[PBEsol] monoclinic Ba₂Zn₂PAsO(010) slab (Cm, no. 8), 10.1 Å thin film: specific surface energy = 0.85 J/m^2
[r²SCAN] tetragonal SrHfPd₂(110) slab (P4/mmm, no. 123), 9.6 Å thin film: work function Φ = 2.86 eV
[PBEsol] cubic WPd₁₂(001) slab (Im3̄, no. 204), 11.0 Å thin film: specific surface energy = 2.01 J/m^2
[r²SCAN] orthorhombic Ba₂Zn₇In (C222, no. 21): unit-cell edge length a = 6.400 angstrom, b = 6.404 angstrom, cell parameter along the c axis = 11.11 angstrom
[MVS] MoSi2-type Au₂Al(100) slab, 6.7 Å thin film: average DOS within approximately ±0.2 eV of the Fermi level = 0.341 states/eV per atom
[r²SCAN] hexagonal Nb₂PdAl₃ (P6₃/mmc, no. 194), Hf_{Nb} defect, sublattice concentration 1/12: substitution energy = -0.09 eV
[AM05] tetragonal Co₂ZrSi₂ (I4/mmm, no. 139), Zn_{Zr} defect, sublattice concentration 1/5: average DOS within approximately ±0.4 eV of the Fermi level = 0.564 states/eV per atom
[B1WC] stannite Cu₂ZnGeTe₄ (remark: doubtful): calculated largest energy gap near the Fermi level = 0.452 eV, calculated electronic gap between occupied and empty levels = 0.452 eV
[HSE06] NaTlO2 (I41/amd), (101) surface, 4.3 Å film: calculated electronic band gap = 2.65 eV
[PBEsol] monoclinic MgCd₂S₂Se (Cm, no. 8): bulk modulus K = 57 GPa
[HSE06] hexagonal InGaAlN₃ (P6₃mc, no. 186), Ti_{In} defect, sublattice concentration 1/8 (remark: doubtful): total spin moment per cell = 0.500 μ_B, highest spin magnetic moment among all atomic sites = 0.272 μ_B
[r²SCAN] trigonal K₂Sr₂Ge₂O₇ (P3̄, no. 147): atomic volume = 18.0 Å^3/atom
[HSE06] MnTeMoO₆, V_{O}× defect (site 3 of 3) in a sheet, 36-site supercell: thickness d from the bottommost to the topmost atom = 7.795 angstrom, mean radial shift ⟨Δr⟩ of the defect's first neighbours (negative if inward) = -0.024 angstrom, greatest distance moved by any host atom = 0.277 angstrom
[LDA] Co3AgCu3 (R3m): average DOS within approximately ±0.2 eV of the Fermi level = 0.731 states/eV per atom, DOS spin polarization near EF = -56.76 %, highest spin magnetic moment among all atomic sites = 1.639 μ_B
[HSE06] IrRh2Al4 (Cmmm): elastic-constant Debye temperature TD = 436.2 K
[HSE06] orthorhombic BaNi₂Ga₂ (Cmcm, no. 63), Bᵢ× defect, 30-site supercell: average DOS within approximately ±0.4 eV of the Fermi level = 0.441 states/eV per atom
[HISS] monoclinic Li₁₁PbNb₄O₁₆ (P2, no. 3): calculated electronic gap between occupied and empty levels = 2.676 eV, highest spin magnetic moment among all atomic sites = 0.539 μ_B
[PBEsol] Ba3ScNb2O9 (P-3m1), neutral Ba vacancy (site 2 of 2), 45-atom cell (remark: doubtful: the average over energy may be far from the value at the Fermi level itself, and can even change the other way): average DOS within approximately ±0.4 eV of the Fermi level = 0.147 states/eV per atom
[r²SCAN] tetragonal ordered PbS₀.₂₅Se₀.₅Te₀.₂₅ (P4/mmm, no. 123), As_{S} defect, sublattice concentration 1/4: unit-cell edge length a = 4.407 angstrom, cell parameter along the c axis = 12.39 angstrom, ⟨dNN⟩ (dopant site, 6-fold coordination) = 3.003 angstrom, per-atom volume change ΔV/V0 = -0.542 %
[r²SCAN] monoclinic Sc₃Te₄(110) slab (C2/m, no. 12), 11.6 Å thin film: mean nearest-neighbour distance = 2.832 angstrom, geometric slab thickness excluding atomic radii = 10.95 angstrom, min. internuclear distance = 2.768 angstrom
[PET-OMat-S (machine-learned potential)] cubic Fe₁₃Ge₃ (Pm3̄m, no. 221), Pt_{Fe} defect (site 1 of 4), sublattice concentration 1/26: substitution energy = 0.41 eV
[r2SCAN+SOC] monoclinic Tl₂ZrSe₃ (P2₁/m, no. 11), V_{Se}× defect (3-fold site), 24-atom cell, chemical potentials of the pure elements (remark: doubtful: it includes the strain energy of another functional's geometry): E_form = 3.47 eV
[HSE12] monoclinic La₂Ni₂Ga(010) slab (C2/c, no. 15), 11.0 Å thin film: average DOS within approximately ±0.2 eV of the Fermi level = 0.535 states/eV per atom
[HSEsol] thortveitite-type indium disilicate, Bi_{In} defect, sublattice concentration 1/6: calculated largest energy gap near the Fermi level = 4.349 eV, calculated electronic gap between occupied and empty levels = 4.349 eV
[r²SCAN] RbCaBrI2 (P21/m), (010) surface, 6.9 Å film: ionization energy = 6.19 eV
[r²SCAN] tetragonal MgAg₂SiS₄ (I4̄2m, no. 121): atomic volume = 21.7 Å^3/atom
[HSE06] monoclinic ordered Sr₁.₅Ca₀.₅Cd₂P₃ (Cm, no. 8): average distance between Sr and its 11 nearest neighbours = 3.315 angstrom, average distance between Ca and its 11 nearest neighbours = 3.276 angstrom
[PBEsol] tetragonal Ni₈In (I4/mmm, no. 139): net magnetic moment μ = 0.35 Bohr magnetons per atom
[HSE06] RbCl2F (Cm), (010) surface, 9.2 Å film: conduction band minimum below the vacuum level = 2.88 eV
[HSE12s+SOC] TiGeO4, (100) film, about 9 Å thick (on the ordered crystal's own axes), with Sn for the outermost Ti: calculated lowest direct band-gap energy E_dir = 3.744 eV
[r2SCAN+D3(BJ)-ATM] tetragonal Cu₂AlBS₄ (I4̄, no. 82), Zn_{Al} defect, sublattice concentration 1/4: substitution energy = 1.40 eV
[HSE06] orthorhombic La₂Cu₃Ga (Fmmm, no. 69): average DOS within approximately ±0.4 eV of the Fermi level = 0.684 states/eV per atom